Computed values

With DFT-r2SCAN, we obtain for Ca substituting for Sr in BaSrBiAt (R3m) (1 in 7) a lattice constant a of 5.042 Å, a lattice constant c of 24.79 Å, a mean distance from the doped site to its 6 nearest neighbours of 3.495 Å and a change in volume per atom of -0.783 %.
Calculations on the Ti_{Hf} defect (next to 6 N) in VHf2CN2 (P3m1) (1 in every 8 substituted) with BEEF-vdW (remark: doubtful: it includes the strain energy of another functional's geometry) yield a substitution energy of 0.06 eV.
With HISS, we obtain for the (11-20) surface of ScAgGe (P-6m2) (10.8 Å film) a theoretical band gap of 0.00 eV.
With DFT-r2SCAN, we obtain for the Ni_{Si} defect in Pd5ScSi (P4/mmm) (1 in every 4 substituted) a density of states within about 0.4 eV of the Fermi level of 0.445 states/eV per atom, a spin polarisation near the Fermi level of -19.30 %, a net spin moment of the cell of 1.279 μB and a largest spin moment on one atom of 1.004 μB.
With mBEEF, we obtain for Al2AuAgO4 (P-6m2) (remark: doubtful: it includes the strain energy of another functional's geometry) a formation energy of -2.15 eV per atom.
Calculations on the In_{Al} defect in double perovskite strontium aluminum tantalate (Fm-3m) (1 in every 4 substituted) with DFT-PBEsol (remark: doubtful: two programs disagree under PBEsol) yield a substitution energy of 4.96 eV.
Calculations on the Se_{Te} defect in Mo2WS5Te (P3m1) (1 in every 7 substituted) with DFT-r2SCAN (remark: doubtful: it includes the strain energy of another functional's geometry) yield a substitution energy of -1.14 eV.
With r²SCAN+SOC, we obtain for Rh substituting for Co (site 3 of 3) in Co3PtAl4 (P4/mmm) (1 in 12) a density of states within about 0.4 eV of the Fermi level of 0.433 states/eV per atom.